Calculations on In5Ni2Zr4(10-1) (P2/m, #10) (without spin polarization) with r²SCAN yield an electron work function of 4.47 eV.
Calculations on PtSiZr(101) (Pnma, #62) with r²SCAN yield an electron work function of 3.68 eV.
Calculations on the (40-41) surface of PtTe6 (R-3) with r2SCAN+rVV10 yield an electron work function of 4.94 eV.
Calculations on N2Sc2Ta(001) (P4/nmm, #129) with r²SCAN yield an electron work function of 2.61 eV.
Calculations on Be3CoTi4(10-10) (R-3m, #166) with r²SCAN yield an electron work function of 3.76 eV.
Calculations on the (310) surface of CaNi2In2 (C2/m) (no spin) with r²SCAN yield an electron work function of 3.92 eV.
With r²SCAN, we obtain for the (130) surface of VW2CoB3 (Cmcm) (no spin) an electron work function of 4.86 eV.
With r²SCAN, we obtain for C5HfW4(0001) (P6_3/mmc, #194) an electron work function of 3.68 eV.
Calculations on AlB2-type B2Mg(11-22) with PBEsol yield an electron work function of 3.88 eV.
With r²SCAN, we obtain for GeRu2Ti(100) (Fm-3m, #225) an electron work function of 3.49 eV.
With r²SCAN, we obtain for the (001) surface of RbMo2HgSb5 (I4/mcm) an electron work function of 2.71 eV.
Calculations on Hf3N6Na2Sc6(0001) (P6_3/mmc, #194) with r2SCAN+rVV10 yield an electron work function of 3.28 eV.
With r²SCAN, we obtain for Cu3Se2(001) (P-42_1m, #113) an electron work function of 5.16 eV.
With r²SCAN, we obtain for L21 Co2ScSi(331) an electron work function of 3.56 eV.
With r²SCAN, we obtain for B2Mo3(111) (P4/mbm, #127) an electron work function of 4.78 eV.
With r²SCAN, we obtain for the (131) surface of ZrGaGe2 (Cmcm) an electron work function of 4.25 eV.
With r2SCAN+rVV10, we obtain for Mn2N9Ni2Th5(017) (Immm, #71) an electron work function of 3.21 eV.
Calculations on Ge2Ir2RuTi2(110) (I-42d, #122) with r²SCAN yield an electron work function of 4.34 eV.
With r²SCAN, we obtain for B2HfNi(131) (Cmcm, #63) (without spin polarization) an electron work function of 4.41 eV.
With r²SCAN, we obtain for the (0001) surface of MnNi2Sn2 (P-3m1) an electron work function of 4.42 eV.
With r²SCAN, we obtain for the (001) surface of VO2(B) (C2/m) an electron work function of 5.07 eV. Experimentally, VO2 (P21/c) has a work function of 4.81 eV.
With r²SCAN, we obtain for Al3CuSc2(02-21) (R-3m, #166) an electron work function of 3.86 eV.
With r²SCAN, we obtain for Nb2S4V(130) (Pnnm, #58) an electron work function of 4.61 eV.
With r²SCAN, we obtain for AuNNb2(010) (Cmcm, #63) an electron work function of 4.69 eV.